AgAuHg2Te2I2 (space group Pmc21, No. 26) / DFT-PBEsol (remark: doubtful: the cell and its end members may not have kept one structure) / energy of mixing from AgHgTeI and AuHgTeI in the Pmma structure -9.129 meV/atom